With DFT-LDA, we obtain for the (100) face of Ta1 Ti1 (#129) (8.2 Å thick film) a density of states N(E) averaged over approximately E$_F$ ± 0.2 eV of 1.462 states/eV per atom.
Calculations on Ge3 La8 Se5 (#166) with BEEF-vdW yield a density of states N(E) averaged over approximately E$_F$ ± 0.4 eV of 0.373 states/eV per atom.